Computed values

According to RPBE on rescaled rev-vdW-DF2 geometries, P in place of one Co atom 0.7 Å below the Si-terminated CoSi2(111) surface (remark: the same calculation in rev-vdW-DF2 missed its lab check on pure metals; the thin clean slab is slightly more stable with its upper planes slid) has a ΔE for host + PH3(g) → host with P replacing one Co + 3/2 H2(g) + Co(s, ferromagnetic) of 0.94 eV and an impurity segregation energy, E(this site) − E(same site type 3.8 Å deep) of -0.71 eV. At the BEEF-vdW on rescaled rev-vdW-DF2 geometries level, Rh in place of one Si atom 3.1 Å below the Si-terminated C54-TiSi2(111) surface (axes a < b < c) (remark: the same calculation in rev-vdW-DF2 missed its lab check on pure metals; the clean surface is partly reconstructed) shows a ΔE_sub (Rh from Rh(s), Si to Si(s)) of 0.21 eV and an impurity segregation energy, E(this site) − E(same site type 4.4 Å deep) of -0.31 eV. At the BEEF-vdW on rescaled rev-vdW-DF2 geometries level, the Rh(110) slab with a single O-for-Rh substitution at 5.2 Å depth (optimized geometry has O off its nominal site) (remark: the same calculation in rev-vdW-DF2 missed its lab check on pure metals) shows an energy to replace one rhodium atom with oxygen, using gaseous H2O minus H2 as the source and solid rhodium as the sink of 3.48 eV. At the r²SCAN+rVV10 on rescaled rev-vdW-DF2 geometries level, Al-terminated θ-CuAl2(001) with one Cu atom 1.0 Å below the surface replaced by Ti (remark: the same calculation in rev-vdW-DF2 missed its lab check on pure metals) shows a ΔE_sub (Ti from Ti(s), Cu to Cu(s)) of 0.71 eV and an impurity segregation energy, E(this site) − E(same site type 3.5 Å deep) of -0.82 eV.